Calculated properties

At the r2SCAN with HSE06 band edges level, hydrogen at an interstitial site (H_i) in B2 Be1 Na2 O5 in C2/c, monoclinic shows a (-1/+1) charge transition level above the VBM of 4.03 eV and a (-1/+1) charge transition level below the CBM of 2.73 eV.
At the r2SCAN with HSE06 band edges level, a fluorine substitutional on oxygen (FO) in B2 Ca1 O6 Sn1 in R-3, rhombohedral shows a (-1/+1) charge transition level above the VBM of 4.37 eV and a (-1/+1) charge transition level below the CBM of 1.51 eV.
According to r2SCAN, the tin-barium pair (SnHf–BaHf) in monoclinic HfO2 (remark: the host may rearrange around Ba_Hf–Sn_Hf(+1); a lower state of Ba_Hf–Sn_Hf(+1) may be missing; the host may rearrange around Ba_Hf–Sn_Hf(0)) has a (0/+1) charge transition level above the VBM of 0.11 eV.
At the HSE06 level, O vacancy in SnPO3F in P21/c (site 4e at 0.24 0.58 0.98) (remark: further charges may be stable) shows a (0/+2) charge transition level above the VBM of 1.60 eV and a (0/+2) charge transition level below the CBM of 2.86 eV.
At the HSE06 level, the magnesium-lanthanum pair (MgZr–LaZr) in baddeleyite (ZrO2) (remark: the host may rearrange around La_Zr–Mg_Zr(-1)) shows a (-3/-1) charge transition level above the VBM of 1.84 eV and a (-3/-1) charge transition level below the CBM of 3.36 eV.
According to HSE06, a silicon–oxygen divacancy (VSi–VO) in alpha-quartz SiO2 in P3_221, trigonal (remark: a lower state of v_O–v_Si(+2) may be missing; v_O–v_Si(+2) may not be converged) has a (0/+2) charge transition level above the VBM of 1.78 eV and a (0/+2) charge transition level below the CBM of 6.00 eV.
At the HSE06 level, a native sulfur interstitial (S_i) in Cd3 S1 Se2 in Cc, monoclinic shows a (0/+1) charge transition level above the VBM of 0.42 eV and a (0/+1) charge transition level below the CBM of 1.27 eV.
At the HSE06 level, a native oxygen interstitial (O_i) in O6 Se2 Sn1 in P2_1/c, monoclinic shows a (0/+2) charge transition level above the VBM of 0.28 eV, a (0/+2) charge transition level below the CBM of 4.67 eV, a (-2/0) charge transition level above the VBM of 3.62 eV and a (-2/0) charge transition level below the CBM of 1.33 eV.
At the r2SCAN+rVV10 with HSE06 band edges level, a strontium substitutional on potassium (SrK) in KF·2H2O in Pmc2_1, orthorhombic shows a (-1/+1) charge transition level above the VBM of 5.86 eV and a (-1/+1) charge transition level below the CBM of 1.42 eV.
At the HSE06 level, a phosphorus substitutional on nitrogen (PN) in Al2 C3 N6 in R-3c, rhombohedral (remark: further charges may be stable) shows a (+2/+4) charge transition level above the VBM of 0.75 eV, a (+2/+4) charge transition level below the CBM of 3.43 eV, a (0/+2) charge transition level above the VBM of 1.28 eV and a (0/+2) charge transition level below the CBM of 2.89 eV.
According to r2SCAN with HSE06 band edges, a barium-on-silver antisite (BaAg) in Ag5 Ba2 La1 S6 in C2/m, monoclinic (Wyckoff position 4i (0.36, 0, 0.04)) has a (0/+1) charge transition level above the VBM of 2.21 eV and a (0/+1) charge transition level below the CBM of 0.04 eV.
At the DD-RSH-CAM level, a tin substitutional on antimony (SnSb) in stibiocolumbite (NbSbO4) shows a (-1/+1) charge transition level above the VBM of 1.82 eV and a (-1/+1) charge transition level below the CBM of 2.48 eV.
According to HSE06, a tungsten vacancy (VW) in In6 O12 W1 in R-3, rhombohedral has a (-3/-2) charge transition level above the VBM of 2.91 eV, a (-3/-2) charge transition level below the CBM of 0.84 eV, a (-6/-3) charge transition level above the VBM of 2.95 eV and a (-6/-3) charge transition level below the CBM of 0.81 eV.
At the HSE06 level, Si on Ga's site in RbGaCr2O8 in C2/m (remark: further charges may be stable) shows a (0/+1) charge transition level above the VBM of 2.71 eV and a (0/+1) charge transition level below the CBM of 1.05 eV.
At the r2SCAN+rVV10 with HSE06 band edges level, Si on As's site in K2GeAs2 in Ibam (remark: further charges may be stable) shows a (-1/0) charge transition level above the VBM of 0.95 eV and a (-1/0) charge transition level below the CBM of 0.62 eV.
At the DD-RSH-CAM level, a cobalt substitutional on yttrium (CoY) in Cd1 Cs1 Se3 Y1 in Cmcm, orthorhombic shows a (0/+2) charge transition level above the VBM of 0.47 eV, a (0/+2) charge transition level below the CBM of 3.31 eV, a (-1/0) charge transition level above the VBM of 0.72 eV and a (-1/0) charge transition level below the CBM of 3.05 eV.